DFT results

interstitial H in non-crystalline In-Sc oxide of metal ratio In:Sc = 5:1 was studied in hybrid DFT (HSE06) (remark: a learned potential made the glass; not checked against measurements; some of its traps are shallow in r2SCAN, and may ionise in a larger cell), where its standard deviation over sites of the energy as a hydroxyl beside two trapped electrons less that as a hydride (charge -1) equals 0.48 eV.